First-principles data

We ran revPBE+D3(BJ) on a nanosheet of 6R-lead diiodide (3 ML) and found that its cleavage energy Ecl is 0.29 J m⁻².